Simulation summary

When CoIr$_{7}$ (Fm$\bar{3}$m) is calculated with PBEsol+SOC, the DOS near E$_{F}$ (about ±0.2 eV) is 1.220 states/eV per atom, the max. atomic spin moment m$_{s}$ is 1.566 μB and the largest magnitude of the atomic orbital moment μ$_{L}$ is 0.077 μB.
We ran TM on TaW$_{2}$Mo (Immm) (pressure: 16 GPa) and found that its DOS near E$_{F}$ (about ±0.2 eV) is 0.373 states/eV per atom and its average electron speed at the Fermi level is 8.084 10⁵ m/s.
When Li3Te2 (P4mm) is calculated with DFT (r2SCAN), the DOS near E$_{F}$ (about ±0.2 eV) is 0.405 states/eV per atom, the free-carrier plasma energy averaged over all directions is 3.731 eV, the unscreened plasma energy in the basal plane is 4.552 eV, the intraband plasma frequency ω$_{p}$ (E ∥ c) is 0.567 eV, the mean ρ$_{0}$ × λ over crystal directions is 21.14 10⁻¹⁶ Ω m² and the basal-plane ρλ is 14.23 10⁻¹⁶ Ω m².
When CoB (P6$_{3}$/mmc) is calculated with hybrid DFT (HSE06), the DOS near E$_{F}$ (about ±0.2 eV) is 0.115 states/eV per atom.
We ran DFT-LDA on A15 V3Ir (Pm-3n) (+1.2% biaxial strain in the (111) plane) and found that its DOS near E$_{F}$ (about ±0.2 eV) is 0.700 states/eV per atom.
We ran hybrid DFT (HSE06) on Hf$_{2}$PdSi$_{2}$ (Immm) and found that its DOS near E$_{F}$ (about ±0.2 eV) is 0.401 states/eV per atom, its polycrystalline shear modulus in the Voigt-Reuss-Hill approximation is 102.6 GPa, its isotropic Young's modulus in the Voigt–Reuss–Hill (VRH) scheme is 256.4 GPa, its ν$_{VRH}$ is 0.249, its longitudinal sound speed in the polycrystalline material is 5.426 km s⁻¹ and its transverse wave speed c$_{T}$ in a polycrystalline solid is 3.135 km s⁻¹.
We ran MS-B86bl on IrPd5As (P4/mmm) and found that its DOS near E$_{F}$ (about ±0.2 eV) is 1.004 states/eV per atom, its spin polarization ratio near the Fermi energy is -34.02 % and its max. atomic spin moment m$_{s}$ is 0.812 μB.
We ran MS0 on RuNi$_{5}$Sn$_{2}$ (I4/mmm) and found that its DOS near E$_{F}$ (about ±0.2 eV) is 0.433 states/eV per atom, its spin polarization ratio near the Fermi energy is -27.84 % and its max. atomic spin moment m$_{s}$ is 0.580 μB.
We ran r2SCAN+rVV10 on ordered SrGa$_{1.5}$Al$_{2.5}$ (P$\bar{4}$m2) and found that its DOS near E$_{F}$ (about ±0.2 eV) is 0.207 states/eV per atom.
When SnSTe (C2/m) (biaxially strained by +1.6% in the (100) plane) is calculated with DFT (r2SCAN), the DOS near E$_{F}$ (about ±0.2 eV) is 0.147 states/eV per atom.
When Ti$_{3}$Mo (Cmcm) is calculated with BEEF-vdW, the DOS near E$_{F}$ (about ±0.2 eV) is 1.498 states/eV per atom.
When ZrV$_{2}$N (P4/nmm) is calculated with DFT-LDA, the DOS near E$_{F}$ (about ±0.2 eV) is 0.881 states/eV per atom.
When HfNb$_{2}$N (P4/nmm) (biaxially strained by +1% in the (001) plane) is calculated with DFT (PBEsol) (remark: doubtful: the average over energy may be far from the value at the Fermi level itself, and can even change the other way), the DOS near E$_{F}$ (about ±0.2 eV) is 0.738 states/eV per atom.
We ran HISS on Cu3Al (Immm) (on the lattice of Au3Al) and found that its DOS near E$_{F}$ (about ±0.2 eV) is 0.268 states/eV per atom and its average electron speed at the Fermi level is 11.01 10⁵ m/s.
When Mg$_{2}$Co$_{3}$As (R$\bar{3}$m) is calculated with DFT (PBEsol), the DOS near E$_{F}$ (about ±0.2 eV) is 0.849 states/eV per atom, the spin polarization ratio near the Fermi energy is -53.84 %, the polycrystalline shear modulus in the Voigt-Reuss-Hill approximation is 73.98 GPa, the isotropic Young's modulus in the Voigt–Reuss–Hill (VRH) scheme is 189.2 GPa, the elastic stiffness constant C$_{11}$ is 238.9 GPa and the elastic stiffness constant C$_{12}$ is 90.23 GPa.
We ran DFT-LDA on Ba$_{3}$LaO$_{4}$ (C2/m) (biaxially strained by -3% in the (001) plane) and found that its DOS near E$_{F}$ (about ±0.2 eV) is 0.225 states/eV per atom.
We ran DFT (PBEsol) on Hf$_{2}$Sn (I4/mmm) and found that its DOS near E$_{F}$ (about ±0.2 eV) is 0.507 states/eV per atom, its average electron speed at the Fermi level is 3.368 10⁵ m/s, its polycrystalline shear modulus in the Voigt-Reuss-Hill approximation is 48.60 GPa, its isotropic Young's modulus in the Voigt–Reuss–Hill (VRH) scheme is 128.6 GPa, its elastic stiffness constant C$_{11}$ is 152.3 GPa and its elastic stiffness constant C$_{12}$ is 131.7 GPa.
We ran DFT (PBEsol) on BaCu4As2 (Cmmm) (at 20 GPa) and found that its DOS near E$_{F}$ (about ±0.2 eV) is 0.323 states/eV per atom.
When V$_{3}$Re (Fm$\bar{3}$m) is calculated with MS2, the DOS near E$_{F}$ (about ±0.2 eV) is 0.983 states/eV per atom and the average electron speed at the Fermi level is 4.544 10⁵ m/s.
When TiCu$_{2}$Ge (P4/mmm) is calculated with OFR2, the DOS near E$_{F}$ (about ±0.2 eV) is 0.601 states/eV per atom and the average electron speed at the Fermi level is 3.543 10⁵ m/s.
When TaZrCN (P6$_{3}$mc) is calculated with r2SCAN+SOC, the DOS near E$_{F}$ (about ±0.2 eV) is 0.241 states/eV per atom.
We ran DFT (PBEsol) on Mn$_{2}$FeAl (P4/mmm) (lattice parameters set to Mn$_{2}$FeGa values) and found that its DOS near E$_{F}$ (about ±0.2 eV) is 0.809 states/eV per atom, its average electron speed at the Fermi level is 2.611 10⁵ m/s, its spin polarization ratio near the Fermi energy is 12.63 % and its max. atomic spin moment m$_{s}$ is 1.885 μB.
We ran DFT (r2SCAN) on La2NiC2 (I4/mmm) and found that its DOS near E$_{F}$ (about ±0.2 eV) is 1.033 states/eV per atom.
When MgIr2Sn2 (P-3m1) (-0.75% biaxial strain in the (11-20) plane) is calculated with HISS+SOC, the DOS near E$_{F}$ (about ±0.2 eV) is 0.323 states/eV per atom, the strain energy per atom is 1.941 meV per atom and the mean biaxial stress (tension positive) is -2.295 GPa.
We ran DFT (r2SCAN) on CaNi2PdZn2 (P-3m1) and found that its DOS near E$_{F}$ (about ±0.2 eV) is 0.406 states/eV per atom.
We ran DFT-LDA on Sb$_{3}$Se$_{2}$ (R$\bar{3}$m) (biaxially strained by -2.4% in the (0001) plane) and found that its DOS near E$_{F}$ (about ±0.2 eV) is 0.558 states/eV per atom and its mean biaxial stress (tension positive) is -1.708 GPa.
We ran HSE03 on L12 ZrRh3 (Pm-3m) (+2.4% biaxial strain in the (111) plane) and found that its DOS near E$_{F}$ (about ±0.2 eV) is 0.642 states/eV per atom, its average electron speed at the Fermi level is 5.631 10⁵ m/s, its strain energy per atom is 24.17 meV per atom and its mean biaxial stress (tension positive) is 10.21 GPa.
When Ti$_{3}$Cr$_{2}$ (R$\bar{3}$m) (lattice parameters set to Ti$_{3}$Mo$_{2}$ values) is calculated with LAK, the DOS near E$_{F}$ (about ±0.2 eV) is 0.707 states/eV per atom.
When NiAs-type AlAs (P6$_{3}$/mmc) (ε$_{biax}$ = +2.4% in the (0001) plane, all other strains zero) is calculated with DFT (PBEsol), the DOS near E$_{F}$ (about ±0.2 eV) is 0.200 states/eV per atom, the average electron speed at the Fermi level is 6.960 10⁵ m/s, the strain energy per atom is 11.57 meV per atom and the mean biaxial stress (tension positive) is 4.263 GPa.
We ran vdW-DF-cx on SrMg$_{2}$Sn$_{2}$ (I4/mmm) (uniaxial strain ∥ [110]: +2.4%) and found that its DOS near E$_{F}$ (about ±0.2 eV) is 0.366 states/eV per atom, its strain energy per atom is 2.194 meV per atom and its axial stress under uniaxial loading (tensile positive) is 1.024 GPa.
When CrB-type YGe (Cmcm) (biaxially strained by -0.8% in the (001) plane) is calculated with hybrid DFT (HSE06), the DOS near E$_{F}$ (about ±0.2 eV) is 0.400 states/eV per atom, the average electron speed at the Fermi level is 5.674 10⁵ m/s, the strain energy per atom is 1.744 meV per atom and the mean biaxial stress (tension positive) is -1.608 GPa.
We ran r2SCAN+rVV10 on NiMgGe (P4/nmm) and found that its DOS near E$_{F}$ (about ±0.2 eV) is 0.562 states/eV per atom.